Relaxed structures from a DFT study of these cases:
- H2 adsorbed on amorphous Ta2O5 with 4.7 OH per nm², carrying the product of Mo(cht)(CO)3 → Mo(cht)(CO)2* + CO
- the reaction Mo(cht)(CO)2* + H2 → Mo(cht)(CO)2(H2) (which leaves the surface) on amorphous Ta2O5 with 4.7 OH per nm², carrying the product of Mo(cht)(CO)3 → Mo(cht)(CO)2* + CO
- the reaction Mo(cht)(CO)2* + H2 → MoH(CO)2(cht·H)* (with further changes of bonds) on amorphous Ta2O5 with 4.7 OH per nm², carrying the product of Mo(cht)(CO)3 → Mo(cht)(CO)2* + CO
- the reaction Mo(cht)(CO)2* + H2 → Mo(cht)(CO)(H2)* + CO on amorphous Ta2O5 with 4.7 OH per nm², carrying the product of Mo(cht)(CO)3 → Mo(cht)(CO)2* + CO

They can include metastable forms and reference structures, such as a clean host or a free molecule. Learned potentials proposed many of the starting structures, and made any amorphous part.

A slab (C9H22MoO68Ta24), relaxed in r2SCAN+rVV10 with the first 49 atoms held:
124
Lattice="11.1278 0 0 -0.443 11.4116 0 0 0 30" pbc="T T F"
H 3.724 9.519 6
H 2.882 7.387 6.176
O 2.842 9.295 6.318
O 2.924 6.495 6.567
H 0.595 9.244 6.573
H 1.854 0.684 7.546
O 0.745 9.534 7.479
H 6.773 5.905 7.679
O 9.882 7.999 7.74
O 7.698 6.181 7.752
O 4.599 10.292 7.785
O 2.536 0.328 8.125
O 4.84 5.154 8.054
Ta 2.679 9.712 8.248
Ta 3.183 6.081 8.387
O 7.596 0.341 8.471
O 9.711 10.951 8.577
H 5.228 4.592 8.747
O 1.61 5.16 8.701
O 10.525 2.332 8.774
O 10.202 5.142 8.752
Ta 9.133 6.652 8.841
O 3.209 7.957 8.753
Ta 5.841 0.005 9.033
O 1.934 2.64 8.963
Ta 10.502 9.309 9.037
O 4.866 1.625 9.154
Ta 9.224 1.087 9.33
Ta 0.372 3.85 9.551
O 7.918 2.576 9.663
O 1.227 9.526 9.707
Ta 3.028 1.444 9.814
O 8.508 8.423 9.819
O 3.427 10.754 9.916
O -0.254 7.551 10.128
O 3.652 5.792 10.381
O 8.093 5.994 10.474
O 5.946 4.169 10.618
O 5.814 10.594 10.649
Ta 7.89 4.029 10.814
O 9.86 3.814 10.904
O 9.649 0.663 11.041
O 5.704 8.032 10.97
O 10.435 9.963 11.014
O 1.763 1.004 11.234
O 3.557 2.826 11.165
O 1.224 3.877 11.188
Ta 7.494 7.897 11.373
O 2.809 8.551 11.393
Ta 4.326 4.616 11.546
Ta 0.817 8.435 11.563
Ta 4.366 9.524 11.569
Ta 0.226 0 12.221
O 7.678 9.395 12.499
O 3.807 11.224 12.485
O -0.073 2.032 12.595
O 7.992 3.485 12.57
O 1.38 6.808 12.558
Ta 1.916 2.733 12.72
O 1.031 9.993 12.681
O 5.371 5.616 12.8
O 10.31 8.046 12.778
O 2.915 4.64 12.939
Ta 9.978 3.581 13.029
O 9.918 5.417 13.031
O 7.745 6.845 13.017
O 4.773 8.953 13.306
O 1.638 0.864 13.733
O 9.738 10.988 13.67
O 3.505 2.358 13.763
O 0.772 3.944 13.838
O 7.442 0.296 14.14
Ta 3.503 0.388 14.053
Ta 1.782 5.828 14.11
Ta 9.656 7.009 14.145
Ta 8.157 10.181 14.195
Ta 6.5 5.906 14.273
O 9.295 3.218 14.796
O 2.864 7.259 14.816
O 6.39 4.16 14.955
O 0.152 6.496 14.995
O 8.758 8.525 15.007
O 2.989 10.118 14.954
Ta 4.157 8.584 15.129
H 3.198 3.958 15.198
O 8.298 5.766 15.241
O 4.96 0.833 15.306
O 5.55 7.082 15.272
O 6.132 9.676 15.373
O 2.783 4.738 15.601
Ta 6.681 0.484 15.906
Ta 8.017 3.88 16.018
H 6.455 9.192 16.145
O 8.213 10.996 16.14
O 7.303 2.147 16.496
H 8.471 10.48 16.909
O 4.222 8.82 17.018
H 0.501 5.65 17.102
H 4.659 9.586 17.438
O 9.124 4.215 17.523
C 5.33 4.806 17.503
O 6.546 4.789 17.487
H 1.94 7.467 17.576
O 5.817 11.04 17.627
Mo 3.486 4.703 17.712
C 3.97 2.827 17.856
C 1.132 5.515 17.974
O 4.3 1.744 18.14
H 5.788 0.238 18.212
H 0.314 3.61 18.181
C 2.073 6.584 18.191
H 8.924 4.722 18.312
C 1.018 4.313 18.61
H 3.784 7.499 18.995
C 3.177 6.604 19.054
H 6.744 2.948 19.486
C 3.71 5.527 19.814
C 1.669 3.947 19.913
C 3.159 4.232 19.893
H 1.523 2.88 20.089
H 6.87 2.718 20.182
H 4.697 5.692 20.232
H 3.776 3.503 20.408
H 1.185 4.474 20.746

A slab (C9H20MoO68Ta24), relaxed in r2SCAN+rVV10 with the first 49 atoms held:
122
Lattice="11.1278 0 0 -0.443 11.4116 0 0 0 30" pbc="T T F"
H 3.724 9.519 6
H 2.882 7.387 6.176
O 2.842 9.295 6.318
O 2.924 6.495 6.567
H 0.595 9.244 6.573
H 1.854 0.684 7.546
O 0.745 9.534 7.479
H 6.773 5.905 7.679
O 9.882 7.999 7.74
O 7.698 6.181 7.752
O 4.599 10.292 7.785
O 2.536 0.328 8.125
O 4.84 5.154 8.054
Ta 2.679 9.712 8.248
Ta 3.183 6.081 8.387
O 7.596 0.341 8.471
O 9.711 10.951 8.577
H 5.228 4.592 8.747
O 1.61 5.16 8.701
O 10.525 2.332 8.774
O 10.202 5.142 8.752
Ta 9.133 6.652 8.841
O 3.209 7.957 8.753
Ta 5.841 0.005 9.033
O 1.934 2.64 8.963
Ta 10.502 9.309 9.037
O 4.866 1.625 9.154
Ta 9.224 1.087 9.33
Ta 0.372 3.85 9.551
O 7.918 2.576 9.663
O 1.227 9.526 9.707
Ta 3.028 1.444 9.814
O 8.508 8.423 9.819
O 3.427 10.754 9.916
O -0.254 7.551 10.128
O 3.652 5.792 10.381
O 8.093 5.994 10.474
O 5.946 4.169 10.618
O 5.814 10.594 10.649
Ta 7.89 4.029 10.814
O 9.86 3.814 10.904
O 9.649 0.663 11.041
O 5.704 8.032 10.97
O 10.435 9.963 11.014
O 1.763 1.004 11.234
O 3.557 2.826 11.165
O 1.224 3.877 11.188
Ta 7.494 7.897 11.373
O 2.809 8.551 11.393
Ta 4.317 4.61 11.553
Ta 0.817 8.412 11.567
Ta 4.36 9.53 11.562
Ta -0.201 11.393 12.219
O 1.353 6.802 12.518
O 7.672 9.401 12.496
O 3.822 11.236 12.489
O -0.055 2.019 12.594
O 7.993 3.495 12.572
Ta 1.927 2.745 12.722
O 1.028 9.98 12.694
O 10.274 8.055 12.762
O 2.89 4.657 12.911
O 5.385 5.518 12.867
Ta 10.004 3.583 12.985
O 9.906 5.42 13.035
O 7.715 6.843 13.035
O 4.788 8.968 13.298
O 1.68 0.876 13.743
O 3.544 2.387 13.742
O 9.742 10.989 13.669
O 0.75 3.947 13.814
Ta 3.546 0.437 14.057
Ta 1.762 5.84 14.136
Ta 9.649 7.02 14.137
O 7.462 0.326 14.155
Ta 8.159 10.186 14.188
Ta 6.501 5.889 14.323
O 9.306 3.163 14.758
O 2.845 7.334 14.753
O 0.138 6.525 14.999
O 8.741 8.53 15.009
O 3.03 10.173 14.981
Ta 4.152 8.614 15.107
O 6.397 4.199 15.16
O 4.991 0.887 15.349
O 8.329 5.745 15.257
O 5.547 7.09 15.28
H 3.207 4.061 15.37
O 6.14 9.706 15.365
O 2.669 4.843 15.545
Ta 6.716 0.504 15.921
Ta 8.128 3.851 16.009
H 6.455 9.21 16.134
O 8.239 10.997 16.14
O 7.366 2.153 16.551
H 8.486 10.459 16.896
O 4.24 8.795 17.016
H 3.336 6.248 17.37
H 4.664 9.573 17.423
O 9.321 4.17 17.456
O 5.862 11.027 17.634
H 2.03 4.368 17.725
O 6.758 4.857 17.769
H 5.835 0.211 18.234
H 9.203 4.765 18.197
C 3.138 6.025 18.411
C 5.848 4.785 18.518
O 4.505 1.664 18.605
C 2.348 4.871 18.63
H 4.521 7.526 18.942
C 4.436 2.743 19.031
C 3.799 6.846 19.378
Mo 4.327 4.586 19.667
H 1.591 3.261 19.785
C 2.007 4.259 19.878
C 3.789 6.694 20.75
C 2.353 4.675 21.147
H 4.511 7.29 21.299
C 2.651 6.1 21.55
H 1.752 6.726 21.461
H 2.163 3.969 21.948
H 2.928 6.108 22.605

A slab (C9H22MoO68Ta24), relaxed in r2SCAN+rVV10 with the first 49 atoms held:
124
Lattice="11.1278 0 0 -0.443 11.4116 0 0 0 30" pbc="T T F"
H 3.724 9.519 6
H 2.882 7.387 6.176
O 2.842 9.295 6.318
O 2.924 6.495 6.567
H 0.595 9.244 6.573
H 1.854 0.684 7.546
O 0.745 9.534 7.479
H 6.773 5.905 7.679
O 9.882 7.999 7.74
O 7.698 6.181 7.752
O 4.599 10.292 7.785
O 2.536 0.328 8.125
O 4.84 5.154 8.054
Ta 2.679 9.712 8.248
Ta 3.183 6.081 8.387
O 7.596 0.341 8.471
O 9.711 10.951 8.577
H 5.228 4.592 8.747
O 1.61 5.16 8.701
O 10.525 2.332 8.774
O 10.202 5.142 8.752
Ta 9.133 6.652 8.841
O 3.209 7.957 8.753
Ta 5.841 0.005 9.033
O 1.934 2.64 8.963
Ta 10.502 9.309 9.037
O 4.866 1.625 9.154
Ta 9.224 1.087 9.33
Ta 0.372 3.85 9.551
O 7.918 2.576 9.663
O 1.227 9.526 9.707
Ta 3.028 1.444 9.814
O 8.508 8.423 9.819
O 3.427 10.754 9.916
O -0.254 7.551 10.128
O 3.652 5.792 10.381
O 8.093 5.994 10.474
O 5.946 4.169 10.618
O 5.814 10.594 10.649
Ta 7.89 4.029 10.814
O 9.86 3.814 10.904
O 9.649 0.663 11.041
O 5.704 8.032 10.97
O 10.435 9.963 11.014
O 1.763 1.004 11.234
O 3.557 2.826 11.165
O 1.224 3.877 11.188
Ta 7.494 7.897 11.373
O 2.809 8.551 11.393
Ta 4.326 4.615 11.546
Ta 0.817 8.435 11.563
Ta 4.365 9.524 11.569
Ta 0.227 -0.001 12.222
O 7.677 9.395 12.5
O 3.809 11.225 12.485
O -0.073 2.032 12.596
O 7.992 3.485 12.57
O 1.381 6.809 12.558
Ta 1.916 2.734 12.721
O 1.032 9.993 12.681
O 5.372 5.612 12.801
O 10.31 8.046 12.777
O 2.915 4.642 12.939
Ta 9.978 3.581 13.03
O 9.918 5.417 13.029
O 7.744 6.844 13.016
O 4.771 8.952 13.304
O 1.64 0.865 13.732
O 9.739 10.987 13.671
O 3.505 2.361 13.764
O 0.773 3.945 13.839
O 7.448 0.301 14.141
Ta 3.506 0.391 14.053
Ta 1.784 5.829 14.11
Ta 9.657 7.008 14.143
Ta 8.157 10.181 14.195
Ta 6.501 5.906 14.274
O 9.294 3.222 14.797
O 2.863 7.262 14.816
O 6.391 4.162 14.962
O 0.153 6.496 14.994
O 8.759 8.524 15.005
O 2.99 10.121 14.954
Ta 4.158 8.586 15.13
H 3.199 3.96 15.203
O 8.297 5.771 15.246
O 4.963 0.837 15.305
O 5.549 7.082 15.27
O 6.128 9.678 15.369
O 2.787 4.743 15.603
Ta 6.684 0.483 15.906
Ta 8.018 3.88 16.023
H 6.454 9.196 16.142
O 8.209 10.983 16.145
O 7.313 2.144 16.495
H 8.443 10.448 16.908
O 4.223 8.824 17.018
H 0.509 5.668 17.101
H 7.62 7.933 17.362
H 4.663 9.591 17.434
O 9.133 4.226 17.519
C 5.335 4.806 17.512
O 6.55 4.78 17.499
H 1.952 7.48 17.574
O 5.811 11.041 17.627
Mo 3.489 4.711 17.717
C 3.983 2.838 17.867
H 7.216 8.238 17.912
C 1.139 5.531 17.973
H 5.768 0.24 18.199
O 4.33 1.763 18.16
H 0.315 3.629 18.181
C 2.083 6.598 18.188
H 8.94 4.75 18.3
C 1.022 4.33 18.609
H 3.795 7.51 18.995
C 3.186 6.616 19.052
C 3.715 5.54 19.817
C 1.67 3.963 19.913
C 3.16 4.246 19.897
H 1.522 2.897 20.09
H 4.697 5.706 20.245
H 3.774 3.517 20.416
H 1.186 4.492 20.745

A slab (C9H22MoO68Ta24), relaxed in r2SCAN+rVV10 with the first 49 atoms held:
124
Lattice="11.1278 0 0 -0.443 11.4116 0 0 0 30" pbc="T T F"
H 3.724 9.519 6
H 2.882 7.387 6.176
O 2.842 9.295 6.318
O 2.924 6.495 6.567
H 0.595 9.244 6.573
H 1.854 0.684 7.546
O 0.745 9.534 7.479
H 6.773 5.905 7.679
O 9.882 7.999 7.74
O 7.698 6.181 7.752
O 4.599 10.292 7.785
O 2.536 0.328 8.125
O 4.84 5.154 8.054
Ta 2.679 9.712 8.248
Ta 3.183 6.081 8.387
O 7.596 0.341 8.471
O 9.711 10.951 8.577
H 5.228 4.592 8.747
O 1.61 5.16 8.701
O 10.525 2.332 8.774
O 10.202 5.142 8.752
Ta 9.133 6.652 8.841
O 3.209 7.957 8.753
Ta 5.841 0.005 9.033
O 1.934 2.64 8.963
Ta 10.502 9.309 9.037
O 4.866 1.625 9.154
Ta 9.224 1.087 9.33
Ta 0.372 3.85 9.551
O 7.918 2.576 9.663
O 1.227 9.526 9.707
Ta 3.028 1.444 9.814
O 8.508 8.423 9.819
O 3.427 10.754 9.916
O -0.254 7.551 10.128
O 3.652 5.792 10.381
O 8.093 5.994 10.474
O 5.946 4.169 10.618
O 5.814 10.594 10.649
Ta 7.89 4.029 10.814
O 9.86 3.814 10.904
O 9.649 0.663 11.041
O 5.704 8.032 10.97
O 10.435 9.963 11.014
O 1.763 1.004 11.234
O 3.557 2.826 11.165
O 1.224 3.877 11.188
Ta 7.494 7.897 11.373
O 2.809 8.551 11.393
Ta 4.327 4.616 11.545
Ta 0.817 8.434 11.565
Ta 4.362 9.529 11.576
Ta 0.225 0 12.219
O 7.681 9.395 12.499
O 3.792 11.214 12.512
O -0.076 2.034 12.588
O 7.993 3.493 12.573
O 1.386 6.808 12.564
Ta 1.916 2.728 12.717
O 1.03 9.99 12.68
O 5.374 5.609 12.802
O 10.314 8.045 12.779
O 2.919 4.635 12.941
Ta 9.981 3.582 13.028
O 9.929 5.418 13.028
O 7.75 6.843 13.016
O 4.78 8.944 13.306
O 1.625 0.859 13.714
O 9.743 10.986 13.671
O 3.495 2.35 13.775
O 0.776 3.938 13.841
O 7.455 0.297 14.142
Ta 3.486 0.382 14.083
Ta 1.788 5.822 14.111
Ta 9.663 7.006 14.146
Ta 8.164 10.176 14.194
Ta 6.51 5.898 14.271
O 9.3 3.214 14.796
O 2.878 7.245 14.82
O 6.397 4.156 14.964
O 0.159 6.494 14.997
O 8.765 8.522 15.01
O 2.992 10.095 14.955
Ta 4.169 8.573 15.129
H 3.192 3.942 15.211
O 8.308 5.761 15.238
O 4.974 0.822 15.306
O 5.567 7.075 15.273
O 6.146 9.672 15.369
O 2.788 4.73 15.611
Ta 6.695 0.48 15.907
Ta 8.026 3.875 16.021
H 1.993 1.044 16.134
H 6.47 9.184 16.139
O 8.226 10.991 16.142
H 2.622 0.929 16.524
O 7.317 2.142 16.499
H 8.473 10.468 16.909
O 4.243 8.816 17.017
H 0.496 5.616 17.095
H 4.686 9.581 17.434
O 9.141 4.215 17.519
C 5.348 4.836 17.512
O 6.563 4.804 17.495
H 1.903 7.46 17.547
O 5.834 11.029 17.627
Mo 3.503 4.725 17.72
C 4.055 2.878 17.901
C 1.129 5.501 17.969
H 5.823 0.234 18.219
O 4.441 1.817 18.205
H 0.336 3.589 18.2
C 2.051 6.589 18.173
H 8.953 4.743 18.298
C 1.033 4.306 18.618
C 3.153 6.64 19.037
H 3.743 7.545 18.969
C 3.704 5.582 19.811
C 1.692 3.964 19.924
C 3.176 4.278 19.903
H 1.567 2.896 20.11
H 4.683 5.773 20.235
H 3.803 3.567 20.429
H 1.197 4.489 20.752

A slab (C8H22MoO67Ta24), relaxed in r2SCAN+rVV10 with the first 49 atoms held:
122
Lattice="11.1278 0 0 -0.443 11.4116 0 0 0 30" pbc="T T F"
H 3.724 9.519 6
H 2.882 7.387 6.176
O 2.842 9.295 6.318
O 2.924 6.495 6.567
H 0.595 9.244 6.573
H 1.854 0.684 7.546
O 0.745 9.534 7.479
H 6.773 5.905 7.679
O 9.882 7.999 7.74
O 7.698 6.181 7.752
O 4.599 10.292 7.785
O 2.536 0.328 8.125
O 4.84 5.154 8.054
Ta 2.679 9.712 8.248
Ta 3.183 6.081 8.387
O 7.596 0.341 8.471
O 9.711 10.951 8.577
H 5.228 4.592 8.747
O 1.61 5.16 8.701
O 10.525 2.332 8.774
O 10.202 5.142 8.752
Ta 9.133 6.652 8.841
O 3.209 7.957 8.753
Ta 5.841 0.005 9.033
O 1.934 2.64 8.963
Ta 10.502 9.309 9.037
O 4.866 1.625 9.154
Ta 9.224 1.087 9.33
Ta 0.372 3.85 9.551
O 7.918 2.576 9.663
O 1.227 9.526 9.707
Ta 3.028 1.444 9.814
O 8.508 8.423 9.819
O 3.427 10.754 9.916
O -0.254 7.551 10.128
O 3.652 5.792 10.381
O 8.093 5.994 10.474
O 5.946 4.169 10.618
O 5.814 10.594 10.649
Ta 7.89 4.029 10.814
O 9.86 3.814 10.904
O 9.649 0.663 11.041
O 5.704 8.032 10.97
O 10.435 9.963 11.014
O 1.763 1.004 11.234
O 3.557 2.826 11.165
O 1.224 3.877 11.188
Ta 7.494 7.897 11.373
O 2.809 8.551 11.393
Ta 4.326 4.616 11.545
Ta 0.816 8.434 11.563
Ta 4.366 9.524 11.575
Ta 0.231 0 12.217
O 7.674 9.399 12.496
O 3.816 11.231 12.492
O -0.07 2.031 12.601
O 7.989 3.479 12.568
O 1.378 6.808 12.553
Ta 1.914 2.74 12.72
O 1.028 9.991 12.683
O 5.367 5.611 12.807
O 10.305 8.043 12.774
O 2.905 4.645 12.924
Ta 9.972 3.577 13.037
O 9.911 5.415 13.032
O 7.738 6.845 13.017
O 4.768 8.955 13.314
O 1.652 0.865 13.732
O 9.737 10.992 13.665
O 3.511 2.374 13.769
O 0.77 3.947 13.839
O 7.428 0.298 14.138
Ta 3.515 0.404 14.059
Ta 1.778 5.833 14.11
Ta 9.652 7.006 14.143
Ta 8.16 10.185 14.188
Ta 6.497 5.906 14.279
O 9.286 3.218 14.795
O 2.846 7.277 14.816
O 6.397 4.157 14.955
O 0.148 6.495 14.993
O 8.751 8.531 14.999
O 3.004 10.137 14.967
H 3.254 3.99 15.094
Ta 4.149 8.584 15.142
O 8.297 5.772 15.242
O 4.955 0.854 15.345
O 5.548 7.092 15.269
O 6.114 9.696 15.406
O 2.832 4.741 15.543
Ta 6.691 0.485 15.906
Ta 8.016 3.89 16.038
O 8.234 11.005 16.123
H 6.437 9.213 16.179
O 7.321 2.135 16.513
H 8.489 10.476 16.883
H 4.252 3.049 16.974
O 4.196 8.795 17.036
H 0.633 5.792 17.166
H 3.514 2.785 17.36
O 9.17 4.231 17.502
C 5.368 4.727 17.489
O 6.595 4.755 17.484
H 4.601 9.554 17.49
Mo 3.535 4.592 17.65
O 5.857 11.041 17.647
H 2.278 7.383 17.817
H 0.308 3.644 17.918
C 1.264 5.486 17.995
H 9.04 4.772 18.283
C 2.319 6.416 18.3
H 6.25 0.212 18.412
C 1.073 4.209 18.438
C 3.377 6.228 19.225
H 4.067 7.063 19.293
H 1.503 2.476 19.574
C 1.705 3.547 19.634
C 3.205 3.756 19.683
C 3.788 5.034 19.862
H 3.777 2.938 20.113
H 4.772 5.076 20.319
H 1.231 3.902 20.561

A slab (C9H22MoO68Ta24), relaxed in r2SCAN+rVV10 with the first 49 atoms held:
124
Lattice="11.1278 0 0 -0.443 11.4116 0 0 0 30" pbc="T T F"
H 3.724 9.519 6
H 2.882 7.387 6.176
O 2.842 9.295 6.318
O 2.924 6.495 6.567
H 0.595 9.244 6.573
H 1.854 0.684 7.546
O 0.745 9.534 7.479
H 6.773 5.905 7.679
O 9.882 7.999 7.74
O 7.698 6.181 7.752
O 4.599 10.292 7.785
O 2.536 0.328 8.125
O 4.84 5.154 8.054
Ta 2.679 9.712 8.248
Ta 3.183 6.081 8.387
O 7.596 0.341 8.471
O 9.711 10.951 8.577
H 5.228 4.592 8.747
O 1.61 5.16 8.701
O 10.525 2.332 8.774
O 10.202 5.142 8.752
Ta 9.133 6.652 8.841
O 3.209 7.957 8.753
Ta 5.841 0.005 9.033
O 1.934 2.64 8.963
Ta 10.502 9.309 9.037
O 4.866 1.625 9.154
Ta 9.224 1.087 9.33
Ta 0.372 3.85 9.551
O 7.918 2.576 9.663
O 1.227 9.526 9.707
Ta 3.028 1.444 9.814
O 8.508 8.423 9.819
O 3.427 10.754 9.916
O -0.254 7.551 10.128
O 3.652 5.792 10.381
O 8.093 5.994 10.474
O 5.946 4.169 10.618
O 5.814 10.594 10.649
Ta 7.89 4.029 10.814
O 9.86 3.814 10.904
O 9.649 0.663 11.041
O 5.704 8.032 10.97
O 10.435 9.963 11.014
O 1.763 1.004 11.234
O 3.557 2.826 11.165
O 1.224 3.877 11.188
Ta 7.494 7.897 11.373
O 2.809 8.551 11.393
Ta 4.326 4.615 11.545
Ta 0.817 8.435 11.563
Ta 4.365 9.524 11.569
Ta 0.227 -0.001 12.222
O 7.677 9.395 12.5
O 3.809 11.225 12.485
O -0.073 2.032 12.596
O 7.991 3.485 12.57
O 1.381 6.809 12.558
Ta 1.915 2.734 12.721
O 1.031 9.993 12.681
O 5.372 5.612 12.801
O 10.31 8.046 12.776
O 2.915 4.641 12.938
Ta 9.977 3.58 13.031
O 9.917 5.417 13.029
O 7.744 6.844 13.016
O 4.772 8.952 13.304
O 1.639 0.864 13.732
O 9.739 10.987 13.67
O 3.505 2.361 13.764
O 0.772 3.945 13.839
O 7.447 0.3 14.141
Ta 3.505 0.391 14.053
Ta 1.784 5.829 14.11
Ta 9.657 7.007 14.143
Ta 8.157 10.181 14.195
Ta 6.501 5.906 14.274
O 9.293 3.222 14.797
O 2.863 7.263 14.816
O 6.391 4.163 14.963
O 0.153 6.496 14.993
O 8.76 8.524 15.005
O 2.992 10.122 14.955
Ta 4.158 8.586 15.129
H 3.202 3.961 15.2
O 8.297 5.771 15.245
O 4.962 0.839 15.305
O 5.549 7.082 15.269
O 6.129 9.678 15.369
O 2.789 4.742 15.601
Ta 6.683 0.484 15.904
Ta 8.017 3.881 16.025
H 6.455 9.195 16.142
O 8.21 10.986 16.144
O 7.313 2.144 16.496
H 8.449 10.458 16.911
O 4.224 8.822 17.018
H 0.498 5.647 17.095
H 7.57 7.895 17.385
H 4.662 9.59 17.434
O 9.133 4.226 17.52
C 5.334 4.808 17.513
O 6.55 4.777 17.5
H 1.93 7.47 17.563
O 5.813 11.04 17.625
Mo 3.489 4.713 17.715
C 3.986 2.842 17.87
H 7.087 8.167 17.885
C 1.13 5.517 17.968
H 5.777 0.24 18.203
O 4.334 1.767 18.164
H 0.318 3.61 18.18
C 2.066 6.591 18.181
H 8.947 4.75 18.301
C 1.021 4.316 18.606
C 3.167 6.62 19.047
H 3.769 7.519 18.988
C 3.704 5.549 19.813
C 1.672 3.956 19.911
C 3.16 4.251 19.895
H 1.533 2.889 20.089
H 4.686 5.723 20.238
H 3.779 3.528 20.415
H 1.183 4.482 20.742

A slab (C9H22MoO68Ta24), relaxed in r2SCAN+rVV10 with the first 49 atoms held:
124
Lattice="11.1278 0 0 -0.443 11.4116 0 0 0 30" pbc="T T F"
H 3.724 9.519 6
H 2.882 7.387 6.176
O 2.842 9.295 6.318
O 2.924 6.495 6.567
H 0.595 9.244 6.573
H 1.854 0.684 7.546
O 0.745 9.534 7.479
H 6.773 5.905 7.679
O 9.882 7.999 7.74
O 7.698 6.181 7.752
O 4.599 10.292 7.785
O 2.536 0.328 8.125
O 4.84 5.154 8.054
Ta 2.679 9.712 8.248
Ta 3.183 6.081 8.387
O 7.596 0.341 8.471
O 9.711 10.951 8.577
H 5.228 4.592 8.747
O 1.61 5.16 8.701
O 10.525 2.332 8.774
O 10.202 5.142 8.752
Ta 9.133 6.652 8.841
O 3.209 7.957 8.753
Ta 5.841 0.005 9.033
O 1.934 2.64 8.963
Ta 10.502 9.309 9.037
O 4.866 1.625 9.154
Ta 9.224 1.087 9.33
Ta 0.372 3.85 9.551
O 7.918 2.576 9.663
O 1.227 9.526 9.707
Ta 3.028 1.444 9.814
O 8.508 8.423 9.819
O 3.427 10.754 9.916
O -0.254 7.551 10.128
O 3.652 5.792 10.381
O 8.093 5.994 10.474
O 5.946 4.169 10.618
O 5.814 10.594 10.649
Ta 7.89 4.029 10.814
O 9.86 3.814 10.904
O 9.649 0.663 11.041
O 5.704 8.032 10.97
O 10.435 9.963 11.014
O 1.763 1.004 11.234
O 3.557 2.826 11.165
O 1.224 3.877 11.188
Ta 7.494 7.897 11.373
O 2.809 8.551 11.393
Ta 4.325 4.614 11.546
Ta 0.817 8.436 11.565
Ta 4.361 9.532 11.569
Ta 0.227 0.003 12.217
O 7.689 9.396 12.494
O 3.79 11.218 12.5
O 11.046 2.039 12.589
O 7.991 3.495 12.576
O 1.386 6.809 12.565
Ta 1.913 2.733 12.72
O 1.034 9.994 12.675
O 5.376 5.596 12.812
O 10.319 8.046 12.787
O 2.913 4.64 12.934
Ta 9.977 3.584 13.034
O 9.925 5.421 13.03
O 7.748 6.846 13.022
O 4.785 8.95 13.298
O 1.624 0.865 13.707
O 9.758 10.983 13.674
O 3.493 2.357 13.778
O 0.774 3.942 13.844
O 7.484 0.306 14.132
Ta 3.488 0.385 14.073
Ta 1.791 5.83 14.114
Ta 9.667 7.006 14.152
Ta 8.175 10.174 14.19
Ta 6.507 5.902 14.28
O 9.299 3.232 14.81
O 2.876 7.259 14.819
O 2.98 10.096 14.936
O 6.385 4.171 15.003
O 0.161 6.488 15.007
O 8.773 8.521 15.015
Ta 4.171 8.588 15.115
H 3.249 3.958 15.169
O 4.996 0.806 15.269
O 8.304 5.765 15.254
O 5.561 7.08 15.276
O 6.17 9.673 15.341
O 2.831 4.734 15.574
Ta 6.712 0.479 15.892
Ta 8.024 3.882 16.037
H 1.998 0.996 16.105
H 6.489 9.178 16.108
O 8.24 10.992 16.136
H 2.628 0.894 16.5
O 7.326 2.141 16.488
H 8.474 10.467 16.906
O 4.273 8.871 16.991
H 0.233 5.247 17.289
H 1.505 7.218 17.332
H 4.742 9.627 17.402
O 9.114 4.205 17.558
O 6.503 4.739 17.571
C 5.295 4.763 17.573
O 5.864 11.019 17.612
Mo 3.412 4.634 17.701
C 4.051 2.823 17.765
O 4.456 1.749 18.006
C 1.036 5.253 18.017
C 1.816 6.459 18.042
H 5.837 0.221 18.194
H 0.645 3.219 18.36
H 8.882 4.66 18.37
H 3.478 7.654 18.501
C 1.263 4.053 18.677
C 2.959 6.75 18.794
C 2.371 3.799 19.538
C 3.612 5.871 19.673
H 2.501 2.764 19.834
H 4.59 6.185 20.019
C 2.886 4.843 20.503
H 2.091 5.283 21.121
H 3.601 4.37 21.176
